Simulation summary

A surface W atom (bonded to 10 W, and to O of the adsorbate; 0.1 Å above the adsorbate-free surface's top heavy atom; one of 6 alike) beside intact adsorbed RuO4 on pristine tungsten (110) substrate (adsorbate coverage of 0.88 per nm²) was studied in r²SCAN ΔSCF on r²SCAN+rVV10 geometries (remark: its lab check passed, but had no case like this; partly dissociated, with a bond stretched by over 18%; at best metastable, as a reacted form is lower), where its core-level W 4f7/2 binding energy (from the Fermi level, calibrated to one measured line) equals 31.40 eV, its core-level W 4f7/2 binding-energy shift (relative to the substrate's own line) equals 0.01 eV, its initial-state part of the W 4f7/2 shift (relative to the substrate's own line) equals 0.20 eV and its final-state (screening) part of the W 4f7/2 shift (relative to the substrate's own line) equals -0.19 eV.